Task: estimate the HSE06 result for IrTa (space group #62) (remark: doubtful: it relaxed to a cell whose proportions differ from the given one's by over 8%; without LO-TO splitting).
Answer: highest zone-center phonon 211 cm⁻¹

Task: estimate the r2SCAN result for CuGa2Hf2Ni3 (space group #156).
Answer: volume 14.3 Å³ per atom

Q: What does HSE06 give for Sr2Ca2Sb2S (space group I4/mmm)?
A: The calculated smallest direct gap is 1.706 eV and the hole mass (harmonic mean over directions) is 0.360 m_e.

Q: What does HSE06+D3 give for O2Se (space group #26) (at 2 gigapascals)?
A: The calculated band gap is 5.30 eV.

Task: estimate the PET-OMat-S (machine-learned potential) result for Ag3SiTe4 (space group #121).
Answer: shear modulus (Hill average) 10.18 GPa, Young's modulus (Hill average) 28.24 GPa, elastic constant C11 49.53 GPa, elastic constant C12 37.59 GPa, elastic constant C13 37.20 GPa and elastic constant C33 51.63 GPa

Q: What does PBEsol give for Ge2Pt3SiTi3 (space group #44) (under biaxial strain of +1.6% in the (001) plane, other dimensions fixed)?
A: The hole mass (harmonic mean over directions) is 0.736 m_e, the energy relative to the unstrained cell is 9.387 meV/atom and the mean in-plane stress, positive in tension is 5.514 GPa.

Q: What does PBEsol give for AlCo5Cu (space group #107)?
A: The formation energy is -0.03 eV per atom.

Task: estimate the r2SCAN result for FeInNbRu (space group #216) (biaxially strained by -1.5% in the (001) plane).
Answer: volume 14.9 Å³ per atom

Task: estimate the rev-vdW-DF2 result for Cl4Si (space group #15) (remark: doubtful).
Answer: hole mass (harmonic mean over directions) 3.336 m_e

Q: What does PET-MAD-S 1.6 (machine-learned potential) give for HfTaZr (space group #74) (remark: without LO-TO splitting)?
A: The highest zone-center phonon is 237 cm⁻¹.

Q: What does LDA give for Ag2CdGeS2Se2 (space group #42)?
A: The calculated band gap is 0.00 eV.

Task: estimate the rev-vdW-DF2 result for AsBrPo (space group #156).
Answer: formation energy -0.34 eV per atom